DFT results

formula & symmetry & system & method & remark & E$_f$ [eV] \\
\hline
ordered InP$_{0.6}$As$_{0.4}$ & Cm & neutral P vacancy defect (Vac$_\text{P}$) (site 2 of 2), 30-atom cell, μ$_i$ = μ$_i$(pure element) & GGA-PBEsol & - & 2.4 \\
Zn$_3$Cd$_3$S$_5$Se & P3m1 & neutral antisite Zn on the Cd sublattice (Zn$_\text{Cd}$) (site 3 of 3), 36-atom cell, μ$_i$ = μ$_i$(pure element) & GGA-PBE & doubtful: it includes the strain energy of another functional's geometry & -0.6 \\
Mo4S5Te3 & P3m1 & neutral S vacancy (site 4 of 5), 36-atom cell, from the pure elements & PET-OMat-S+D3(BJ) (machine-learned potential) & - & 3.5 \\
Ge$_2$SiN$_4$ & I$\bar{4}$2d & neutral N vacancy defect (Vac$_\text{N}$), 28-atom cell, μ$_i$ = μ$_i$(pure element) & PBEsol+D3 & doubtful: it includes the strain energy of another functional's geometry & 3.5 \\
InBF$_4$ (indium(I) tetrafluoroborate) & Pnma & neutral F vacancy defect (Vac$_\text{F}$) (site 1 of 3), 24-atom cell, μ$_i$ = μ$_i$(pure element) & revTPSS & doubtful: it includes the strain energy of another functional's geometry & 5.8 \\
Ti$_3$CN$_2$ & P$\bar{3}$m1 & neutral interstitial B atom (B$_\text{i}$), 24-atom cell, μ$_i$ = μ$_i$(pure element) & GGA-PBE & doubtful: it includes the strain energy of another functional's geometry & 3.3 \\
Na2FBr & R-3m & neutral Na interstitial, 52-atom cell, from the pure elements & PET-OMat-S (machine-learned potential) & - & 0.5 \\
ordered Sn$_{0.5}$Si$_{0.5}$O$_2$ & I4$_1$/amd & neutral Si vacancy defect (Vac$_\text{Si}$), 36-atom cell, μ$_i$ = μ$_i$(pure element) & MACE-MPA-0 (machine-learned potential) & - & 13.5 \\
Mg$_4$P$_2$Se & P4/mmm & neutral P vacancy defect (Vac$_\text{P}$), 28-atom cell, μ$_i$ = μ$_i$(pure element) & rSCAN & doubtful: it includes the strain energy of another functional's geometry & 0.1 \\
AlGaNAs & P3m1 & neutral N vacancy defect (Vac$_\text{N}$) (next to 1 Al and 3 Ga), 32-atom cell, μ$_i$ = μ$_i$(pure element) & PET-MAD-S 1.6 (machine-learned potential) & - & 3.1 \\
RhTe$_2$ (rhodium ditelluride) & Pa$\bar{3}$ & neutral Te vacancy defect (Vac$_\text{Te}$), Te-rich limit, 24-atom supercell & PET-MAD-S 1.6 (machine-learned potential) & - & 1.4 \\
Ga$_2$InSbAs$_2$ & P3m1 & neutral Sb vacancy defect (Vac$_\text{Sb}$), 24-atom cell, μ$_i$ = μ$_i$(pure element) & GGA-PBEsol & - & 2.5 \\
MnMg$_4$O$_5$ & R$\bar{3}$m & neutral O vacancy defect (Vac$_\text{O}$) (site 3 of 3), 40-atom cell, μ$_i$ = μ$_i$(pure element) & GGA-PBE & - & 6.6 \\
ordered Ge$_{0.4}$Si$_{0.6}$C & P3m1 & neutral C vacancy defect (Vac$_\text{C}$) (site 2 of 5), 40-atom cell, μ$_i$ = μ$_i$(pure element) & GGA-PBE & - & 1.9 \\
ordered InSb$_{0.5}$As$_{0.5}$ & P$\bar{4}$m2 & neutral As vacancy defect (Vac$_\text{As}$), 32-atom cell, μ$_i$ = μ$_i$(pure element) & LDA & doubtful: it includes the strain energy of another functional's geometry & 2.6 \\
Al$_2$In$_2$P$_3$As & Amm2 & neutral antisite As on the Al sublattice (As$_\text{Al}$) (next to 4 P), 32-atom cell, μ$_i$ = μ$_i$(pure element) & MACE-MPA-0 (machine-learned potential) & - & 2.2 \\